{"formula": "amorphous InGaZnO4 of low density (5.53 g/cm³)", "case": "O atom (bonded to 1 In and 2 Ga; 3.63 Å from the defect) at an O vacancy holding two H (charge 0; as two H on metals; the missing O was bonded to 2 In and 2 Zn; nearest metals In at 2.0 Å, Zn at 2.2 Å, In at 2.3 Å, Zn at 2.5 Å and Zn at 3.5 Å)", "xc": "r²SCAN", "remark": "not checked against measurements; a learned potential made the glass; with the core hole its sign may differ", "initial-state O 1s binding-energy shift (relative to its element's mean in the defect-free film) [eV]": 0.05, "initial-state O 1s binding-energy shift (relative to the same atom without the defect) [eV]": -0.03}